Calculated properties

Calculations on the hexagonal cadmium sulfide (10-10)/tetragonal digallium pentatelluride (100) interface with r2SCAN+rVV10 yield an interface separation energy of 0.338 J/m2, a smallest cross-interface atomic separation of 2.92 Å and a potential step due to the interface dipole of 0.457 eV.
With r2SCAN+rVV10, we obtain for the tetragonal germanium dioxide (100)/tetragonal Sr2ZnN2 (001) interface an interface separation energy of 0.884 J/m2, a smallest cross-interface atomic separation of 2.57 Å and a potential step due to the interface dipole of 3.37 eV.
Calculations on cubic rubidium iodide (110)/antiperovskite Sr3BiN (110), fit 2 with r2SCAN+rVV10 with HSE06 band edges yield a valence band offset Ev(RbI) − Ev(Sr3BiN) of -4.49 eV and a conduction band offset Ec(RbI) − Ec(Sr3BiN) of -0.608 eV.
With r2SCAN+rVV10, we obtain for monolayer Bi2Se3 on Ru(11-20) (remark: the sheet didn't stay whole) an unrelaxed W_sep of 4.84 J/m2, a vertical distance between the monolayer and the surface of 1.38 Å, a WF of the contact of 4.48 eV and a vacuum level change (sheet-covered minus bare surface) of 0.588 eV.
Calculations on the rhombohedral barium hexafluorosilicate (10-10)/monoclinic scandium tantalate (010) interface with r2SCAN+rVV10 yield an interface separation energy of 0.681 J/m2, a smallest cross-interface atomic separation of 2.24 Å and a potential step due to the interface dipole of -0.181 eV.
Calculations on the cubic calcium selenide (100)/spinel zinc chromite (100) interface with r2SCAN+rVV10 yield a smallest cross-interface atomic separation of 2.20 Å and a potential step due to the interface dipole of -1.20 eV.
Calculations on the cubic sodium chloride (100)/rhombohedral strontium nitride iodide (11-20) interface, fit 2 with r2SCAN+rVV10 yield an interface separation energy of 0.373 J/m2, a smallest cross-interface atomic separation of 2.48 Å and a potential step due to the interface dipole of 0.191 eV.
Calculations on tetragonal Ir4Zn2GaAl (P4/mmm) with r2SCAN meta-GGA yield a shear modulus G of 116 GPa and a Young's modulus of elasticity of 301 GPa.
With r2SCAN+rVV10, we obtain for Fm-3m Pd(100) on Fm-3m HfN(100) an interface separation energy of 3.78 J/m2, a smallest cross-interface atomic separation of 2.22 Å and a contact potential difference of 2.96 eV.
With r2SCAN+rVV10 with HSE06 band edges, we obtain for cubic calcium sulfide (100)/hexagonal cadmium sulfide (10-10) a valence band offset Ev(CaS) − Ev(CdS) of -0.365 eV and a conduction band offset Ec(CaS) − Ec(CdS) of 0.840 eV.
Calculations on the lead titanate/strontium stannate heterojunction, pseudomorphic on SrSnO3(001) with a dielectric-dependent hybrid with spin–orbit coupling yield a valence band offset Ev(PbTiO3) − Ev(SrSnO3) of 1.81 eV, a theoretical bandgap of PbTiO3 of 2.29 eV and a theoretical bandgap of SrSnO3 of 4.28 eV.
Calculations on Mo(110) on Mo2C(111) (ζ-Fe2N structure) with r2SCAN+rVV10 yield a work of interfacial separation per unit area of 4.38 J/m2, an interfacial work of adhesion (bounded above by 2γ of the metal) of 4.38 J/m2, a contact angle θ of 72.6 deg and an interface distance d_int of 1.69 Å.
With r2SCAN+rVV10 with HSE06 band edges, we obtain for chalcopyrite silver aluminum telluride (101)/cubic cadmium telluride (110) a valence band offset Ev(AgAlTe2) − Ev(CdTe) of -0.0304 eV and a conduction band offset Ec(AgAlTe2) − Ec(CdTe) of 0.640 eV.
With r2SCAN+rVV10, we obtain for tetragonal ZrAl2Si (I-4m2) a r2SCAN+rVV10 work of adhesion Wad with Al(001) of 3.41 J/m2.
Calculations on Ca on amorphous ZrO2 with r2SCAN meta-GGA (remark: a learned potential made the glass; this method failed a lab check: effective work function on HfO₂) yield an effective workfunction Φ_eff of 3.55 eV.
With r2SCAN+rVV10, we obtain for Fm-3m HfO2(111) on C2/m MnPS3(001) an interface separation energy of 0.408 J/m2, a smallest cross-interface atomic separation of 3.29 Å and a potential step due to the interface dipole of 0.519 eV.